r²SCAN run on cubic TiGa3 (Pm-3m, #221) finished: magnetic moment per atom = 0.00 μB per atom
r²SCANh run on orthorhombic Zn4Te3S (Pmn2_1, #31) finished: magnetic moment per atom = 0.00 μB per atom